Computed values

At the BEEF-vdW level, Gd2BiO4Cl in P4mm shows a D_calc of 7.17 g cm⁻³.
According to DFT (r2SCAN), Ca3O4H2 in R-3m, #166 has a D_calc of 2.87 g cm⁻³, an energy relative to competing phases of 12 meV atom⁻¹ and an E_coh of 5.02 eV atom⁻¹.
At the DFT (PBEsol) level, In2Ir2La3Si2 in P-4m2, #115 shows a D_calc of 8.76 g cm⁻³ and a N(E_F) of 0.63 per eV per atom.
According to DFT (r2SCAN), LaTlO2 in R-3m, #166 has a D_calc of 8.08 g cm⁻³, an energy relative to competing phases of 110 meV atom⁻¹ and an E_coh of 5.36 eV atom⁻¹.
At the DFT (r2SCAN) level, PtLi2Si3 in P-6m2, #187 shows a D_calc of 5.48 g cm⁻³, an energy relative to competing phases of 174 meV atom⁻¹, an E_coh of 4.16 eV atom⁻¹ and a N(E_F) of 0.15 per eV per atom.
According to r2SCAN+rVV10, Tl2CsF3 in P2_1/m, #11 has a D_calc of 7.02 g cm⁻³, an energy relative to competing phases of 27 meV atom⁻¹ and an E_coh of 3.56 eV atom⁻¹.
Measurements on NiSb2 (Pnnm) find a density of 8 g/cm³ (nisbite, calculated from X-ray cell). At the r2SCAN+rVV10 level, NiSb2 in Pnnm shows a D_calc of 8.02 g cm⁻³, an energy relative to competing phases of -26 meV atom⁻¹, an E_coh of 3.71 eV atom⁻¹ and a N(E_F) of 0.44 per eV per atom.
According to vdW-DF-cx, Zr3ICl2 in C2/m, #12 has a D_calc of 5.24 g cm⁻³ and a N(E_F) of 0.23 per eV per atom.
According to DFT (r2SCAN), W2Ra3O9 in P6_3/mmc, #194 has a D_calc of 8.96 g cm⁻³, an energy relative to competing phases of -16 meV atom⁻¹ and an E_coh of 6.14 eV atom⁻¹.
At the DFT (PBEsol) level, Ag2Ba in Imma, #74 shows a D_calc of 7.31 g cm⁻³ and a N(E_F) of 0.34 per eV per atom.
According to r2SCAN+rVV10, ZrF in R-3m, #166 has a D_calc of 5.60 g cm⁻³, an energy relative to competing phases of 64 meV atom⁻¹, an E_coh of 5.92 eV atom⁻¹ and a N(E_F) of 0.21 per eV per atom.
At the DFT (r2SCAN) level, Ca3H2S2 in R-3m, #166 shows a D_calc of 2.33 g cm⁻³ and an E_coh of 4.08 eV atom⁻¹.